DFT results

We ran DFT-r2SCAN on orthorhombic CuGaTeS (I2₁2₁2₁, #24) (600 K) and found that its lattice contribution to the thermal conductivity parallel to a is 2.5 W/m·K, its lattice thermal conductivity κl in the b direction is 2.6 W/m·K and its lattice thermal conductivity along the c axis is 2.4 W/m·K. We ran r2SCAN+rVV10 on hexagonal antiperovskite Ba₃BiN (300 K) and found that its lattice contribution to the thermal conductivity parallel to a is 0.89 W/m·K, its lattice thermal conductivity κl in the b direction is 0.89 W/m·K and its lattice thermal conductivity along the c axis is 2.8 W/m·K. We ran DFT-r2SCAN on cubic MoSBr (F4̄3m, #216) (300 K) and found that its κph is 5.4 W/m·K, its isotopically pure lattice thermal conductivity is 5.5 W/m·K, its lattice thermal conductivity κL for 100 nm grains is 3.4 W/m·K, its lattice thermal diffusivity is 3.1 mm²/s, its heat capacity at constant volume (Cv) is 1.75 MJ/(m³ K) and its anharmonic phonon line width in % of frequency (heat-capacity-weighted average) is 0.67. When monoclinic Ba₂As₂O₅ (P2₁/c, #14) (300 K) is calculated with DFT-r2SCAN, the κph is 1.3 W/m·K, the isotopically pure lattice thermal conductivity is 1.3 W/m·K, the lattice thermal conductivity κL for 100 nm grains is 1.1 W/m·K, the lattice thermal diffusivity is 0.69 mm²/s, the heat capacity at constant volume (Cv) is 1.94 MJ/(m³ K) and the anharmonic phonon line width in % of frequency (heat-capacity-weighted average) is 6.5.